Relaxed structures from a DFT study of the step SiHMe3 → SiMe3* + H* on bare Ru(0001)

They can include metastable forms, forms that only their symmetry keeps from distorting, and reference structures, such as a clean host or a free molecule. Many lattices were held, and may come from another functional. Learned potentials proposed many of the starting structures, and made any amorphous part.

A slab (3 C, 10 H, 64 Ru and 1 Si atoms), relaxed in r2SCAN+rVV10 with the first 32 atoms held:
78
Lattice="10.788 0 0 -5.394 9.3427 0 0 0 21" pbc="T T F"
Ru 0 1.557 4.75
Ru 2.697 1.557 4.75
Ru 5.394 1.557 4.75
Ru 8.091 1.557 4.75
Ru -1.348 3.893 4.75
Ru 1.349 3.893 4.75
Ru 4.046 3.893 4.75
Ru 6.743 3.893 4.75
Ru -2.697 6.229 4.75
Ru 0 6.229 4.75
Ru 2.697 6.229 4.75
Ru 5.394 6.229 4.75
Ru -4.045 8.564 4.75
Ru -1.348 8.564 4.75
Ru 1.349 8.564 4.75
Ru 4.046 8.564 4.75
Ru 1.349 0.779 6.876
Ru 4.045 0.779 6.876
Ru 6.743 0.779 6.876
Ru 9.44 0.779 6.876
Ru 0 3.114 6.876
Ru 2.697 3.114 6.876
Ru 5.394 3.114 6.876
Ru 8.091 3.114 6.876
Ru -1.348 5.45 6.876
Ru 1.349 5.45 6.876
Ru 4.046 5.45 6.876
Ru 6.743 5.45 6.876
Ru -2.697 7.786 6.876
Ru 0 7.786 6.876
Ru 2.697 7.786 6.876
Ru 5.394 7.786 6.876
Ru 0.004 1.548 8.997
Ru 2.708 1.548 9
Ru 8.101 1.548 8.987
Ru 5.404 1.554 9.007
Ru -1.339 3.889 8.994
Ru 1.356 3.885 8.983
Ru 4.047 3.891 9.001
Ru 6.749 3.891 8.988
Ru -2.696 6.224 8.996
Ru 0.006 6.225 8.981
Ru 2.702 6.224 9.024
Ru 5.402 6.226 9.009
Ru -4.039 8.558 9.009
Ru -1.34 8.562 9.001
Ru 1.353 8.552 9
Ru 4.055 8.556 9.005
Ru 1.351 0.78 11.045
Ru 4.056 0.78 11.046
Ru 6.728 0.801 11.03
Ru 9.469 0.806 11.036
Ru 2.699 3.077 11.04
Ru 5.411 3.083 11.03
Ru 8.081 3.106 11.046
Ru 6.787 5.449 11.035
Ru -2.689 7.779 11.046
Ru -0.024 7.797 11.041
Ru 5.438 7.807 11.045
Ru 0 3.093 11.06
Ru 1.347 5.442 11.113
Ru 4.068 5.435 11.123
Ru -1.361 5.45 11.06
Ru 2.7 7.807 11.122
H 0.005 4.671 12.127
H 4.98 5.079 12.923
H 2.85 8.788 12.915
Si 2.438 6.082 13.189
C 4.133 5.29 13.636
C 2.609 7.949 13.628
H 3.932 4.32 14.097
H 1.67 8.262 14.092
H 3.432 8.02 14.347
H 4.61 5.963 14.358
H 1.224 4.381 14.546
H 0.347 5.918 14.53
C 1.34 5.466 14.594
H 1.79 5.733 15.559

A slab (3 C, 10 H, 64 Ru and 1 Si atoms), relaxed in rev-vdW-DF2 with the first 32 atoms held:
78
Lattice="10.788 0 0 -5.394 9.3427 0 0 0 21" pbc="T T F"
Ru 0 1.557 4.75
Ru 2.697 1.557 4.75
Ru 5.394 1.557 4.75
Ru 8.091 1.557 4.75
Ru -1.348 3.893 4.75
Ru 1.349 3.893 4.75
Ru 4.046 3.893 4.75
Ru 6.743 3.893 4.75
Ru -2.697 6.229 4.75
Ru 0 6.229 4.75
Ru 2.697 6.229 4.75
Ru 5.394 6.229 4.75
Ru -4.045 8.564 4.75
Ru -1.348 8.564 4.75
Ru 1.349 8.564 4.75
Ru 4.046 8.564 4.75
Ru 1.349 0.779 6.876
Ru 4.045 0.779 6.876
Ru 6.743 0.779 6.876
Ru 9.44 0.779 6.876
Ru 0 3.114 6.876
Ru 2.697 3.114 6.876
Ru 5.394 3.114 6.876
Ru 8.091 3.114 6.876
Ru -1.348 5.45 6.876
Ru 1.349 5.45 6.876
Ru 4.046 5.45 6.876
Ru 6.743 5.45 6.876
Ru -2.697 7.786 6.876
Ru 0 7.786 6.876
Ru 2.697 7.786 6.876
Ru 5.394 7.786 6.876
Ru 0.003 1.548 9.002
Ru 8.101 1.55 8.994
Ru 2.707 1.552 9.005
Ru 5.403 1.555 9.012
Ru -1.34 3.89 9
Ru 1.355 3.886 8.989
Ru 4.045 3.892 9.006
Ru 6.748 3.891 8.994
Ru -2.698 6.224 9
Ru 0.004 6.227 8.987
Ru 2.702 6.225 9.032
Ru 5.4 6.227 9.015
Ru -4.042 8.559 9.013
Ru -1.34 8.562 9.005
Ru 1.351 8.554 9.006
Ru 4.054 8.557 9.011
Ru 6.73 0.802 11.047
Ru 5.412 3.087 11.047
Ru 1.351 0.78 11.061
Ru 4.053 0.78 11.062
Ru 9.466 0.806 11.053
Ru 0 3.093 11.073
Ru 2.698 3.08 11.058
Ru 8.08 3.107 11.063
Ru 1.348 5.444 11.124
Ru 4.066 5.436 11.139
Ru 6.785 5.447 11.051
Ru -1.363 5.451 11.075
Ru -2.69 7.781 11.061
Ru -0.024 7.797 11.058
Ru 2.699 7.806 11.138
Ru 5.434 7.806 11.061
H -0.001 4.67 12.158
H 4.997 5.069 12.939
H 2.85 8.798 12.938
Si 2.439 6.076 13.214
C 4.146 5.284 13.661
C 2.612 7.952 13.658
H 3.945 4.307 14.129
H 1.668 8.267 14.13
H 4.626 5.968 14.382
H 3.448 8.021 14.376
H 1.217 4.352 14.562
C 1.33 5.446 14.62
H 0.329 5.901 14.554
H 1.781 5.71 15.594

A slab (3 C, 10 H, 64 Ru and 1 Si atoms), relaxed in PBEsol with the first 32 atoms held:
78
Lattice="10.788 0 0 -5.394 9.3427 0 0 0 21" pbc="T T F"
Ru 0 1.557 4.75
Ru 2.697 1.557 4.75
Ru 5.394 1.557 4.75
Ru 8.091 1.557 4.75
Ru -1.348 3.893 4.75
Ru 1.349 3.893 4.75
Ru 4.046 3.893 4.75
Ru 6.743 3.893 4.75
Ru -2.697 6.229 4.75
Ru 0 6.229 4.75
Ru 2.697 6.229 4.75
Ru 5.394 6.229 4.75
Ru -4.045 8.564 4.75
Ru -1.348 8.564 4.75
Ru 1.349 8.564 4.75
Ru 4.046 8.564 4.75
Ru 1.349 0.779 6.876
Ru 4.045 0.779 6.876
Ru 6.743 0.779 6.876
Ru 9.44 0.779 6.876
Ru 0 3.114 6.876
Ru 2.697 3.114 6.876
Ru 5.394 3.114 6.876
Ru 8.091 3.114 6.876
Ru -1.348 5.45 6.876
Ru 1.349 5.45 6.876
Ru 4.046 5.45 6.876
Ru 6.743 5.45 6.876
Ru -2.697 7.786 6.876
Ru 0 7.786 6.876
Ru 2.697 7.786 6.876
Ru 5.394 7.786 6.876
Ru 0.003 1.548 8.977
Ru 8.1 1.549 8.97
Ru 2.706 1.551 8.98
Ru 5.404 1.555 8.987
Ru -1.34 3.889 8.975
Ru 1.358 3.885 8.967
Ru 4.046 3.891 8.983
Ru 6.748 3.892 8.969
Ru -2.697 6.224 8.975
Ru 0.005 6.228 8.965
Ru 2.703 6.225 9.003
Ru 5.401 6.227 8.989
Ru -4.039 8.559 8.988
Ru -1.34 8.562 8.981
Ru 1.352 8.554 8.983
Ru 4.054 8.557 8.987
Ru 1.349 0.781 11.008
Ru 4.054 0.781 11.008
Ru 6.727 0.806 10.998
Ru 9.469 0.807 11.004
Ru 0.001 3.096 11.022
Ru 2.697 3.076 11.008
Ru 5.414 3.082 10.997
Ru 8.079 3.108 11.01
Ru -1.36 5.452 11.024
Ru 6.788 5.451 11.001
Ru -2.689 7.779 11.008
Ru -0.028 7.798 11.009
Ru 5.439 7.811 11.009
Ru 1.334 5.435 11.068
Ru 4.07 5.433 11.094
Ru 2.698 7.81 11.093
H 0 4.672 12.097
H 5.056 5.024 12.767
H 2.834 8.853 12.776
Si 2.489 6.094 13.099
C 4.211 5.317 13.499
C 2.668 7.972 13.504
H 4.015 4.369 14.026
H 1.748 8.27 14.032
H 4.735 6.031 14.157
H 3.548 8.069 14.163
H 1.33 4.383 14.498
C 1.438 5.478 14.545
H 0.432 5.926 14.502
H 1.917 5.755 15.502
